{"compound": "Au₂ZnCl₄", "space_group": "I4̄", "method": "PBEsol", "ΔH_f [eV atom⁻¹]": -0.40}
{"compound": "molybdenum trisulfide", "space_group": "Imma", "system": "ε_biax = +1% in the (001) plane", "method": "PBEsol", "mean atomic volume [Å³/atom]": 18.7}